Calculated properties

clean W(110), reaction HfCp(NMe2)3 → C11H22HfN3* + H* (by C-H scission; HfCp(NMe2)3 = (cyclopentadienyl)tris(dimethylamido)hafnium) at a full inhibitor layer of octylphosphonic acid (bound by OctPO3H2 → PC8H18O3* + ½ H2; 5.4 per nm²), 10 Pa gas pressure, 1.48 nm² cell | transition-state theory on r²SCAN+rVV10 (remark: not checked against measurements; a surface atom is drawn up, over an unknown barrier; from a constrained structure, not a true saddle; with estimated vibrations) | log10 of the rate constant from the adsorbed state in s⁻¹ at 250 °C: -102.5